Calculated properties

Ag4Ni4Mg [I4/mmm] by r²SCAN => ρ 8.974 g cm⁻³, average nearest-neighbor distance 2.537 Å, length of lattice vector a 8.200 Å, lattice constant c 3.801 Å, average distance from Ni to its 12 nearest neighbors 2.672 Å